Calculated properties

When In₃Ga₃PAs₅ (R3, No. 146) (+1% uniaxial strain along [0001]) is calculated with DFT-HSE06, the calculated direct band gap is 0.443 eV.

We ran DFT-HSE06 on PbZnSSe (P63mc) (on the lattice of HgZnSSe) and found that its calculated direct band gap is 1.202 eV.

When K2GaH5 (P4/mmm) is calculated with DSH, the calculated direct band gap is 3.835 eV.

We ran DFT-r2SCAN on a sheet of SnO2 and found that its calculated direct band gap is 3.986 eV.

We ran PBE0 on CaMgGe (P6̄2m, No. 189) (+0.8% uniaxial strain along [0001]) (remark: doubtful: the run may have ended in a false, metastable or unconverged electronic or spin state) and found that its calculated direct band gap is 0.274 eV and its median energy of optical transitions is 2.573 eV.

We ran WC on CdScAlSe₂Te₂ (C2, No. 5) and found that its calculated direct band gap is 1.441 eV.

When ScSeCl (Pmmn, No. 59) (on the lattice of ScSCl) is calculated with optPBE-vdW, the calculated direct band gap is 1.170 eV.

When MgCd₂Hg₂Te₅ (I4̄m2, No. 119) (-1% uniaxial strain along [001]) is calculated with DFT-HSE06, the calculated direct band gap is 1.028 eV, the strain energy per atom is 0.287 meV per atom and the σ (uniaxial, tension positive) is -0.241 GPa.

We ran DFT-HSE06 on Bi2O2Te (I4/mmm) (+1.5% shear strain between [100] and [001]) and found that its calculated direct band gap is 1.733 eV, its strain energy per atom is 0.385 meV per atom and its τ is 0.404 GPa.

We ran PBEsol+D3(BJ) on Al₆Se₅S (P3m1, No. 156) (at 0.5 GPa) and found that its calculated direct band gap is 2.103 eV.

We ran HSE06+D3 on beta-KrF2 (P42/mnm) (at 2 GPa) and found that its calculated direct band gap is 5.311 eV and its directional harmonic mean hole mass ⟨1/mh*⟩⁻¹ is 1.855 m₀.

We ran DFT-PBEsol on LaAlSe₂ (Cm, No. 8) and found that its calculated direct band gap is 0.525 eV.